DFT results

[MS2] omega-Zr (P6/mmm): density of states within about 0.2 eV of the Fermi level = 0.937 states/eV per atom, mean Fermi velocity = 3.256 10⁵ m/s
[r²SCAN] Ta2SiP (P4mm): density of states within about 0.2 eV of the Fermi level = 0.454 states/eV per atom, mean Fermi velocity = 4.710 10⁵ m/s, Drude plasma energy (mean over directions) = 4.496 eV, Drude plasma energy (in the basal plane) = 5.121 eV, Drude plasma energy (along c) = 2.862 eV, resistivity times mean free path, ρλ (mean over directions) = 13.63 10⁻¹⁶ Ω m²
[r2SCAN+SOC] Ti5Al (Cmmm): density of states within about 0.2 eV of the Fermi level = 1.183 states/eV per atom
[PBEsol] D022 VAl3, +1% (110) biaxial strain: density of states within about 0.2 eV of the Fermi level = 0.256 states/eV per atom, mean Fermi velocity = 2.000 10⁵ m/s, energy relative to the unstrained cell = 2.921 meV/atom, mean in-plane stress, positive in tension = 3.168 GPa
[LDA] B2 RuAl (Pm-3m), +1.5% biaxial strain in the (110) plane: density of states within about 0.2 eV of the Fermi level = 0.778 states/eV per atom, mean Fermi velocity = 5.656 10⁵ m/s, energy relative to the unstrained cell = 7.509 meV/atom, mean in-plane stress, positive in tension = 6.206 GPa
[HSE06] Hf2Sn2O (P4/mmm): density of states within about 0.2 eV of the Fermi level = 0.354 states/eV per atom, elastic constant C11 = 107.7 GPa, elastic constant C12 = 108.0 GPa, elastic constant C13 = 76.32 GPa, elastic constant C33 = 334.9 GPa, elastic constant C44 = 25.89 GPa
[HSE06] LaSi2 (P63mc): density of states within about 0.2 eV of the Fermi level = 0.431 states/eV per atom
[v2-sregTM] Cu2HgSnSe2Te2 (Fmm2): density of states within about 0.2 eV of the Fermi level = 0.089 states/eV per atom
[optPBE-vdW] Hf3Ru (Immm): density of states within about 0.2 eV of the Fermi level = 0.886 states/eV per atom, mean Fermi velocity = 3.315 10⁵ m/s
[HSE06] SrAgLiSi2 (I-4m2), cell parameters taken from SrAgCuSi2: density of states within about 0.2 eV of the Fermi level = 0.298 states/eV per atom
[r²SCAN] AlZr3 (Pmm2), cell parameters taken from MgZr3: density of states within about 0.2 eV of the Fermi level = 0.986 states/eV per atom, mean Fermi velocity = 2.448 10⁵ m/s, Drude plasma energy (mean over directions) = 3.179 eV, resistivity times mean free path, ρλ (mean over directions) = 14.82 10⁻¹⁶ Ω m²
[LDA] Cu3BiTe4 (C2/m): density of states within about 0.2 eV of the Fermi level = 0.410 states/eV per atom
[rVV10+SOC] VMoSe2Te2 (P-6m2): density of states within about 0.2 eV of the Fermi level = 0.278 states/eV per atom, largest spin moment on one atom = 0.891 μB, largest orbital moment on one atom, in size = 0.002 μB
[HSE06] VIrCo (P63/mmc), -0.75% biaxial strain in the (0001) plane: density of states within about 0.2 eV of the Fermi level = 0.434 states/eV per atom, energy relative to the unstrained cell = 2.864 meV/atom, mean in-plane stress, positive in tension = -5.102 GPa
[PBEsol] Ga3AlP2Bi2 (P3m1): density of states within about 0.2 eV of the Fermi level = 0.153 states/eV per atom, shear modulus (Hill average) = 25.08 GPa, Young's modulus (Hill average) = 65.51 GPa, elastic constant C11 = 89.64 GPa, elastic constant C12 = 44.45 GPa, elastic constant C13 = 31.07 GPa
[r2SCAN-L] Mo2Co3Ni (P-6m2): density of states within about 0.2 eV of the Fermi level = 1.028 states/eV per atom, spin polarisation near the Fermi level = -22.72 %, largest spin moment on one atom = 1.409 μB
[WC] Ti3Ag (Pm-3n), -3% biaxial strain in the (001) plane: density of states within about 0.2 eV of the Fermi level = 1.233 states/eV per atom
[HSE06] Ru5Ge (P2/m), -1% [010] uniaxial strain: density of states within about 0.2 eV of the Fermi level = 0.733 states/eV per atom, energy relative to the unstrained cell = 1.189 meV/atom, uniaxial stress, positive in tension = -2.599 GPa
[HSEsol] Mo2NiGa (F-43m), cell parameters taken from Fe2NiGa (remark: doubtful: the cells may be in different spin or electronic states, so their differences needn't come from the stated change): density of states within about 0.2 eV of the Fermi level = 0.210 states/eV per atom
[r²SCAN] PtCu2Al (I-4m2), cell parameters taken from PtNi2Al: density of states within about 0.2 eV of the Fermi level = 0.328 states/eV per atom, mean Fermi velocity = 8.347 10⁵ m/s
[LDA] LiNaNb2Se6 (Pmm2): density of states within about 0.2 eV of the Fermi level = 0.173 states/eV per atom
[HSE06] TiZrSn2As2 (P4mm), cell parameters taken from TiZrSn2Sb2: density of states within about 0.2 eV of the Fermi level = 0.450 states/eV per atom
[HSE06] TiNbS3Se (Cm): density of states within about 0.2 eV of the Fermi level = 0.326 states/eV per atom
[rev-vdW-DF2] TaWRu3 (Cmcm): density of states within about 0.2 eV of the Fermi level = 0.720 states/eV per atom